{"compound": "hydroxylated monoclinic ZrO2(-111), with 4.5 bridging OH per nm²", "system": "surface Zr atom (bonded to 6 O, and to S of the adsorbate; 1.2 Å below the adsorbate-free surface's top heavy atom) beside reacted HexSH (split into C6H13S (on Zr) and H (on O)), coverage 0.75 per nm²", "method": "r²SCAN ΔSCF on r²SCAN+rVV10 geometries", "remark": "its lab check passed, but had no case like this; its calibration, in a metal, may not carry over; other products may be lower; less sure for a transition metal in a compound", "core-level Zr 3d5/2 binding energy (from the vacuum level of the adsorbate-free surface, calibrated to one measured line) [eV]": 186.04}
{"compound": "α-cristobalite SiO2(101) with 4.9 single silanols per nm²", "system": "Zr atom (in C6H20HfN3O3Zr; bonded to 3 O, and to 2 O of the surface) of the adsorbed product of the step Zr-O-H* + Hf(NMe2)4 → Zr-O-Hf(NMe2)3* + HNMe2 (earlier: ZrCl4 binds at O-H and loses Cl as HCl, then H2O replaces the grafted group's Cl with OH, releasing HCl (three times)), coverage 0.61 per nm²", "method": "HSE06 ΔSCF on r²SCAN+rVV10 geometries", "remark": "its lab check passed, but had no case like this; its calibration, in a metal, may not carry over; the product may have lower forms; less sure, as electrons probably drifted into a level that the hole pulls down; less sure for a transition metal in a compound", "core-level Zr 3d5/2 binding energy (from the vacuum level of the adsorbate-free surface, calibrated to one measured line) [eV]": 187.86}
{"compound": "amorphous HfO2 with 6.7 OH per nm²", "system": "Zr atom (in C8H25N4Zr; bonded to 4 N, and to 2 O of the surface) of reacted Zr(NMe2)4 (turned into C8H25N4Zr (with H from the slab, on Hf and O)), coverage 0.84 per nm²", "method": "HSE06 ΔSCF on r²SCAN+rVV10 geometries", "remark": "its lab check passed, but had no case like this; one small patch, and a learned potential made the glass; its calibration, in a metal, may not carry over; other products may be lower; less sure for a transition metal in a compound", "core-level Zr 3d5/2 binding energy (from the vacuum level of the adsorbate-free surface, calibrated to one measured line) [eV]": 185.91}
{"compound": "hydroxylated α-Al₂O₃(0001) surface with 15.3 bridging OH groups per nm²", "system": "Zr atom (in Cl2Zr; bonded to 2 Cl, and to 4 O of the surface) of the adsorbed product of the step O-H* + O-ZrCl3* → (O)2ZrCl2* + HCl (earlier: ZrCl4 binds at O-H and loses Cl as HCl), adsorbed at an areal density of 0.73/nm²", "method": "HSE06 ΔSCF on r²SCAN+rVV10 geometries", "remark": "its lab check passed, but had no case like this; its calibration, in a metal, may not carry over; the product may have lower forms; less sure for a transition metal in a compound", "core-level Zr 3d5/2 binding energy (from the vacuum level of the adsorbate-free surface, calibrated to one measured line) [eV]": 185.79}